Simulation summary

amorphous indium gallium zinc oxide with an atomic ratio of In:Ga:Zn = 2:3:1, 24 In atoms, pristine structure from quench run 6 by DFT (r2SCAN) (remark: not checked against measurements; a learned potential made the glass) -> mean initial-state In 1s binding-energy shift (of the 10 bonded to 5 O, relative to the mean of all) 0.09 eV, mean initial-state In 1s binding-energy shift (of the 13 bonded to 6 O, relative to the mean of all) -0.08 eV